Simulation summary

With r²SCAN, we obtain for Cu2HgSnSSe3 (Cm, No. 8) ([001] axis strained uniaxially by -1%) a strain energy Es of 0.485 meV atom⁻¹ and a uniaxial normal stress (compression negative) of -0.601 GPa.
With SevenNet-0 (machine-learned potential), we obtain for Cs2GaH4F (P4/mmm, No. 123) a GH of 9.86 GPa, a modulus of elasticity (Hill average) of 24.55 GPa, a stiffness matrix element C11 of 29.91 GPa, a stiffness matrix element C12 of 5.55 GPa, a stiffness matrix element C13 of 11.32 GPa and a stiffness matrix element C33 of 28.99 GPa.
With r²SCAN, we obtain for La2RhAl4Ge2 (I4/mmm) a cell length a of 4.305 Å, a lattice parameter c of 20.29 Å, a density of 5.598 g cm⁻³ and an average distance from each atom to its closest neighbor of 2.720 Å.
Calculations on HfPd (P4/nmm, No. 129) (+1.5% (110) biaxial strain) with r²SCAN (remark: doubtful) yield an average electron speed at the Fermi level of 2.519 10⁵ m/s.
With LAK, we obtain for InAl2B2Sb4P (Imm2) a hole effective mass mh* harmonically averaged over directions of 0.194 m_e.
With r²SCAN, we obtain for IrNiPd4 (Amm2, No. 38) ((001) biaxial strain, ε∥ = +1.5%, ε⊥ = 0) a magnetization M of 0.5 μ_B/atom.
Calculations on FeCo7 (Fm-3m) (+2% biaxial strain in the (001) plane) with WC yield a strain energy Es of 6.752 meV atom⁻¹ and an average of the two in-plane principal stresses (tension taken as positive) of 4.562 GPa.
Calculations on Na2CdBr4 (Cmmm) (-2.25% uniaxial strain along [001]) with Hartree-Fock yield a median optical excitation energy of 16.68 eV.